Calculated properties

## α-Al2O3 in R-3c, Fe on Al's site, charge +1, 2 unpaired electrons, no free-carrier scattering, averaged over directions
r2SCAN + T-matrix and Boltzmann transport results
remark: this method missed its lab check on dopants that give free carriers; the defect's scattering is probably a little low; leaves out scattering by the defect's spin or reorientation; the change in the bonds probably reaches beyond the atoms calculated
number density of defects degrading the 300 K lattice thermal conductivity by 10%: 9.7e+19 cm⁻³

## 2H-aluminium nitride, Ni atom occupying an Al lattice site, -2 charge state with 1 unpaired spin, without phonon-carrier scattering, isotropic average
HSE06 (partly with r2SCAN force constants) + T-matrix and Boltzmann transport results
remark: the same calculation in r2SCAN missed its lab check on dopants that give free carriers; the defect's scattering is probably a little low; leaves out scattering by the defect's spin or reorientation; rough, as an atom is too loosely held to be harmonic
number density of defects degrading the 300 K lattice thermal conductivity by 10%: 4.8e+18 cm⁻³
number density of defects degrading the 300 K lattice thermal conductivity by 50%: 5.8e+19 cm⁻³

## β-gallia, Be atom occupying a Ga lattice site, tetrahedrally coordinated Ga site, q = +1, without scattering by free carriers, orientation-averaged
r2SCAN + T-matrix and Boltzmann transport results
remark: this method missed its lab check on dopants that give free carriers; the defect's scattering is probably a little low
number density of defects degrading the 300 K lattice thermal conductivity by 10%: 2.8e+19 cm⁻³
number density of defects degrading the 300 K lattice thermal conductivity by 50%: 4.4e+20 cm⁻³

## 3C-SiC in F-43m, Cr on C's site, charge +2, 2 unpaired electrons, Cr relaxed off the site, like an interstitial beside a vacancy, no free-carrier scattering
HSE06 (partly with r2SCAN force constants) + T-matrix and Boltzmann transport results
remark: the same calculation in r2SCAN missed its lab check on dopants that give free carriers; the defect's scattering is probably a little low; leaves out scattering by the defect's spin or reorientation; may not be converged in the phonon mesh; from a small supercell, whose images affect the defect strongly; the force constants are rough
number density of defects degrading the 300 K lattice thermal conductivity by 10%: 1.7e+18 cm⁻³
number density of defects degrading the 300 K lattice thermal conductivity by 50%: 2.6e+19 cm⁻³